{"formula": "GeMn2Rh3", "sg": "P-3m1", "case": "(11-20)-oriented surface, film thickness 8.5 Å", "xc": "BEEF-vdW", "remark": "doubtful: it includes the strain energy of another functional's geometry", "specific surface energy [J/m^2]": 1.73}